Simulation summary

Formula & Theory & Remark & Result \\
\hline
single Cr adatom on θ-TaN(0001) carrying a complete NH layer on the next N sites & rev-vdW-DF2 & an idealized termination & minimum adatom–N distance in the ground-state adsorption geometry 1.88 angstrom; perpendicular height over the clean surface's highest atom, in the most favorable site -0.09 angstrom; Bader charge at the lowest-energy site 1.02 e; Hirshfeld spin moment (absolute value) of the adsorbed atom at its global-minimum adsorption site 2.72 μB \\
single tin adatom on a bare GaN(10$\bar{1}$0) surface & r2SCAN+rVV10 & - & shortest interatomic distance to N at the top of the lowest hopping barrier 2.15 angstrom; z$_{TS}$ − z$_{top}$(clean) for the lowest-barrier hop 1.80 angstrom; Bader charge at the transition state for the most favourable hop 0.55 e; Hirshfeld spin moment (absolute value) of the diffusing adatom at the top of the lowest hopping barrier 0.06 μB \\
a single Al adatom on monolayer h-BN & r2SCAN+rVV10 & - & minimum adatom–N distance in the ground-state adsorption geometry 2.69 angstrom; perpendicular height over the clean surface's highest atom, in the most favorable site 2.77 angstrom; Bader charge at the lowest-energy site 0.11 e; Hirshfeld spin moment (absolute value) of the adsorbed atom at its global-minimum adsorption site 0.75 μB \\
single yttrium adatom on a bare TiN(100) surface & r2SCAN+rVV10 & the program warned about an electronic state & shortest interatomic distance to N at the top of the lowest hopping barrier 2.28 angstrom; z$_{TS}$ − z$_{top}$(clean) for the lowest-barrier hop 2.09 angstrom; Bader charge at the transition state for the most favourable hop 0.75 e; Hirshfeld spin moment (absolute value) of the diffusing adatom at the top of the lowest hopping barrier 0.18 μB \\